compound & space group & theory & remark & result \\
\hline
ScF$_{3}$(110) [Pm-3m]/BiFeO$_{3}$(11-20) [R3c] heterojunction & - & r²SCAN+rVV10 with HSE06 band edges & - & valence offset (film less substrate) -3.78 eV; conduction offset (film less substrate) 1.63 eV \\
W(110)/Zr-ended CaZrO$_{3}$(010) interface & - & r²SCAN+rVV10 & this method failed a lab check: a work of adhesion's change between two substrates & work of separation 1.97 J/m²; work of adhesion (at most twice the metal's surface energy) 1.97 J/m²; contact angle 120 degrees \\
ScS(100) [Fm-3m] deposited on Yb(100) [Fm-3m] & - & r²SCAN+rVV10 & - & work of separation 1.55 J/m²; shortest distance across 2.71 Å \\
MgF$_{2}$(101) [P4$_{2}$/mnm] deposited on NbBO$_{4}$(110) [I4$_{1}$/amd] & - & r²SCAN+rVV10 & - & work of separation 1.47 J/m²; shortest distance across 1.95 Å \\
film of TiSb$_{2}$(101) [I4/mcm] on CaO(100) [Fm-3m] & - & r²SCAN+rVV10 with HSE06 band edges & this method failed a lab check: a barrier's change between two metals on one substrate & electron barrier 1.86 eV; hole barrier 3.45 eV \\
GaAs(110) [F-43m]/CuBSe$_{2}$(101) [I-42d] heterojunction & - & r²SCAN+rVV10 with HSE06 band edges & - & valence offset (film less substrate) 0.0722 eV; conduction offset (film less substrate) -0.967 eV \\
MnTa$_{2}$ & I4/mcm & DFT (r2SCAN) & - & volume 16.1 Å³/atom \\
P63/mmc BN(0001) on P63/mmc MoS2(0001) & - & r²SCAN+rVV10 & - & work of separation 0.371 J/m²; shortest distance across 3.22 Å; interface dipole -0.210 eV \\
Si0.375Ge0.625/Si0.125Ge0.875 on Si0.25Ge0.75(110) & - & HSE06+SOC & - & electron barrier from the first layer into the second 0.0820 eV; hole barrier from the first layer into the second -0.217 eV; theoretical first layer's gap 0.962 eV; theoretical second layer's gap 0.826 eV \\
TiN(100) [Fm-3m] deposited on AlN(10-10) [P6$_{3}$mc] & - & r²SCAN+rVV10 & - & shortest distance across 1.97 Å; interface dipole -0.856 eV \\
amorphous Mg2Y2O5 on GaN & - & r²SCAN with hybrid band edges & a learned potential made the glass & hole barrier 1.29 eV \\
film of TaN(100) [Fm-3m] on CaTiO$_{3}$(001) [Pnma] & - & r²SCAN+rVV10 with HSE06 band edges & this method failed a lab check: a barrier's change between two metals on one substrate & electron barrier 0.228 eV; hole barrier 3.70 eV \\
Co(0001)/YVO$_{4}$(100) interface & - & r²SCAN+rVV10 & this method failed a lab check: a work of adhesion's change between two substrates & work of separation 0.950 J/m²; work of adhesion (at most twice the metal's surface energy) 0.954 J/m²; contact angle 129 degrees \\
Ge(110) [Fd-3m] deposited on ZnCN$_{2}$(110) [I-42d] & - & r²SCAN+rVV10 & - & work of separation 0.831 J/m²; shortest distance across 2.01 Å; interface dipole -0.399 eV \\
Fm-3m CaF2(111) on R-3m Ba3P2O8(0001) & - & r²SCAN+rVV10 with HSE06 band edges & - & valence offset (film less substrate) -4.29 eV; conduction offset (film less substrate) -1.85 eV \\
ZnGeAs$_{2}$(110) [I-42d]/Cu$_{2}$GeSe$_{3}$(010) [Cc] heterojunction & - & r²SCAN+rVV10 with HSE06 band edges & - & valence offset (film less substrate) -0.0918 eV; conduction offset (film less substrate) 0.446 eV \\